formula & symmetry & theory & transparency bandwidth above the lowest plasmon energy [eV] & bandwidth of hyperbolic dispersion [eV] & chroma √(a*² + b*²) & L* & colour coordinate a* & CIE 1976 colour parameter b* \\
\hline
tetragonal BaCu$_{2}$As$_{2}$ & I4/mmm, No. 139 & r2SCAN+rVV10 & 0.00 & 0.33 & 6 & 65 & 1 & 6 \\
orthorhombic KTlCl & Cmcm, No. 63 & r2SCAN+rVV10 & 0.14 & 2.30 & 14 & 76 & 4 & 14 \\